First-principles data

Calculations on a slab cut parallel to the (111) plane of potassium hexachlorotechnetate (K$_{2}$TcCl$_{6}$) (about 11 Å thick, with Ag for the outermost K) with DFT-PBEsol yield a mean nearest-neighbour distance of 2.449 angstrom, a height difference Δz between the highest and lowest atoms of 8.333 angstrom and a distance from a substituted site to the nearest host atom in the film of 2.556 angstrom. Calculations on the (101) surface of Y5PdIn4 (P4/mmm) (10.3 Å film) with DFT (r2SCAN) yield a mean nearest-neighbour distance of 3.052 angstrom, a vertical distance between the film's topmost and bottommost nuclei of 9.844 angstrom and a minimum distance between any two atoms of 2.740 angstrom. Calculations on the (101) surface plane of InCa$_{4}$Sb (P4/mmm, #123) (8.6 Å film) with DFT (r2SCAN) yield a mean nearest-neighbour distance of 3.200 angstrom, a vertical distance between the film's topmost and bottommost nuclei of 6.436 angstrom and a minimum distance between any two atoms of 3.131 angstrom. Calculations on the (001) surface of TiTaMo2 (Cmcm) (9.0 Å film) with DFT (r2SCAN) yield a mean nearest-neighbour distance of 2.701 angstrom, a vertical distance between the film's topmost and bottommost nuclei of 6.708 angstrom and a minimum distance between any two atoms of 2.667 angstrom. Calculations on the (010) surface plane of In$_{5}$PAs$_{3}$Sb (Imm2, #44) (8.7 Å film) with DFT (r2SCAN) yield a mean nearest-neighbour distance of 2.623 angstrom, a vertical distance between the film's topmost and bottommost nuclei of 7.519 angstrom and a minimum distance between any two atoms of 2.528 angstrom. Calculations on the (101) surface plane of In$_{4}$Ca$_{9}$ (I4/m, #87) (14.7 Å film) with DFT (r2SCAN) yield a mean nearest-neighbour distance of 3.216 angstrom, a vertical distance between the film's topmost and bottommost nuclei of 13.73 angstrom and a minimum distance between any two atoms of 3.125 angstrom. Calculations on the (11$\bar{2}$0) surface plane of Zr$_{3}$HfSb$_{2}$P$_{2}$ (P3m1, #156) (7.6 Å film) with DFT-PBEsol yield a mean nearest-neighbour distance of 2.588 angstrom, a vertical distance between the film's topmost and bottommost nuclei of 6.072 angstrom and a minimum distance between any two atoms of 2.455 angstrom. Calculations on a (001) film of PdNi (about 9 Å thick ({311} on the underlying cubic axes), with Cu for the outermost Pd) with DFT-PBEsol yield a mean nearest-neighbour distance of 2.435 angstrom, a height difference Δz between the highest and lowest atoms of 6.781 angstrom and a distance from a substituted site to the nearest host atom in the film of 2.388 angstrom. Calculations on a 2D form of SnLiBr$_{3}$ (Cmc2$_{1}$, #36) (1 layer) with r2SCAN+rVV10 yield a mean nearest-neighbour distance of 2.555 angstrom, a height difference Δz between the highest and lowest atoms of 8.250 angstrom, a unit cell dimension a of 4.270 angstrom and a b of 6.661 angstrom. With DFT (r2SCAN), we obtain for the (100) surface plane of La$_{5}$PSb$_{4}$ (I4/mmm, #139) (9.0 Å film) a mean nearest-neighbour distance of 3.088 angstrom, a vertical distance between the film's topmost and bottommost nuclei of 7.321 angstrom and a minimum distance between any two atoms of 2.912 angstrom. Calculations on the (100) surface plane of NbNaK$_{2}$Se$_{4}$ (I$\bar{4}$2m, #121) (15.9 Å film) with hybrid DFT (HSE06) yield a mean nearest-neighbour distance of 2.717 angstrom. With hybrid DFT (HSE06), we obtain for the (110) surface plane of HZO (HfZrO$_{4}$) (I4$_{1}$/amd, #141) (3.6 Å film) a mean nearest-neighbour distance of 1.973 angstrom, a vertical distance between the film's topmost and bottommost nuclei of 1.930 angstrom and a minimum distance between any two atoms of 1.971 angstrom. With DFT-PBEsol, we obtain for a slab cut parallel to the (100) plane of RhVAs (about 12 Å thick, with P for the outermost As) a mean nearest-neighbour distance of 2.357 angstrom, a height difference Δz between the highest and lowest atoms of 10.13 angstrom and a distance from a substituted site to the nearest host atom in the film of 2.252 angstrom. Calculations on the (10-10) surface of Nb2Co3Ge (P63/mmc) (4.2 Å film) with DFT (r2SCAN) yield a mean nearest-neighbour distance of 2.404 angstrom, a vertical distance between the film's topmost and bottommost nuclei of 2.936 angstrom and a minimum distance between any two atoms of 2.323 angstrom. With DFT (r2SCAN), we obtain for the (11$\bar{2}$0) surface plane of VTiC (R3m, #160) (6.0 Å film) a mean nearest-neighbour distance of 1.999 angstrom, a vertical distance between the film's topmost and bottommost nuclei of 4.526 angstrom and a minimum distance between any two atoms of 1.936 angstrom. With hybrid DFT (HSE06), we obtain for the (100) surface plane of SnHgNa$_{2}$Se$_{4}$ (I$\bar{4}$, #82) (13.5 Å film) a mean nearest-neighbour distance of 2.619 angstrom, a vertical distance between the film's topmost and bottommost nuclei of 13.06 angstrom and a minimum distance between any two atoms of 2.477 angstrom. With DFT (r2SCAN), we obtain for the (001) surface of La4YSe5 (I4/m) (9.0 Å film) a mean nearest-neighbour distance of 2.907 angstrom, a vertical distance between the film's topmost and bottommost nuclei of 6.424 angstrom and a minimum distance between any two atoms of 2.724 angstrom. With DFT (r2SCAN), we obtain for the (100) surface plane of SnNiSc (Pnma, #62) (13.2 Å film) a mean nearest-neighbour distance of 2.595 angstrom, a vertical distance between the film's topmost and bottommost nuclei of 13.26 angstrom and a minimum distance between any two atoms of 2.487 angstrom. Calculations on the (010) surface plane of KRbN$_{4}$ (C2/m, #12) (6.7 Å film) with DFT (r2SCAN) yield a mean nearest-neighbour distance of 1.704 angstrom, a vertical distance between the film's topmost and bottommost nuclei of 4.561 angstrom and a minimum distance between any two atoms of 1.146 angstrom. Calculations on the (100) surface plane of SnZn$_{2}$AuSr (I4mm, #107) (8.9 Å film) with DFT (r2SCAN) yield a mean nearest-neighbour distance of 2.716 angstrom, a vertical distance between the film's topmost and bottommost nuclei of 6.703 angstrom and a minimum distance between any two atoms of 2.553 angstrom. With DFT (r2SCAN), we obtain for the (010) surface plane of NiPt$_{6}$Co$_{2}$ (Fmmm, #69) (11.2 Å film) a mean nearest-neighbour distance of 2.596 angstrom, a vertical distance between the film's topmost and bottommost nuclei of 9.230 angstrom and a minimum distance between any two atoms of 2.580 angstrom. Calculations on the (0001) surface plane of Ga$_{2}$Pt$_{2}$Rh (P$\bar{3}$m1, #164) (10.4 Å film) with DFT (r2SCAN) yield a mean nearest-neighbour distance of 2.485 angstrom, a vertical distance between the film's topmost and bottommost nuclei of 8.293 angstrom and a minimum distance between any two atoms of 2.421 angstrom. With DFT (r2SCAN), we obtain for the (100) surface plane of Ru$_{2}$MgGe$_{2}$ (I4/mmm, #139) (6.3 Å film) a mean nearest-neighbour distance of 2.515 angstrom, a vertical distance between the film's topmost and bottommost nuclei of 4.432 angstrom and a minimum distance between any two atoms of 2.346 angstrom. With DFT (r2SCAN), we obtain for the (1 0 0) face of orthorhombic TiK₂F₅ (Immm) (slab thickness = 9.9 Å) a mean nearest-neighbour distance of 2.117 angstrom, a vertical distance between the film's topmost and bottommost nuclei of 8.187 angstrom and a minimum distance between any two atoms of 1.927 angstrom.